DFT results

## C_O + H near the interface of amorphous SiO2 on amorphous InGaZnO4, in the amorphous InGaZnO4, 1.7 Å away from interface 1
r2SCAN meta-GGA results
remark: one site in one model; one charge is only metastable; the passivant doesn't stay bonded at the defect; includes a wider rearrangement of the stack; the same calculation in HSE06 missed its lab check
(+3/+2) charge transition level above the VBM of amorphous InGaZnO4: 2.19 eV

## N on O's site near the interface of amorphous Al2O3 on amorphous InGaZnO4, 2.7 Å into the amorphous InGaZnO4 from interface 2, at a site bonded to 1 Ga + 2 In + 1 Zn
r2SCAN meta-GGA results
remark: one site in one model; a metastable level in HSE06; the glass itself may hold the carrier; includes a wider rearrangement of the stack; the same calculation in HSE06 missed its lab check
(+2/+1) charge transition level above the VBM of amorphous InGaZnO4: 1.24 eV
(+1/0) charge transition level above the VBM of amorphous InGaZnO4: 1.48 eV
(0/-1) charge transition level above the VBM of amorphous InGaZnO4: 0.55 eV

## In_Hf point defect close to the interface of amorphous HfO2 on amorphous InGaZnO4, 2.1 Å deep in the a-HfO2 layer measured from interface 1, bonded to 7 O
TASK results
remark: one site in one model; a metastable level in HSE06; the same calculation in HSE06 missed its lab check
(0/-1) charge transition level above the VBM of amorphous InGaZnO4: 0.49 eV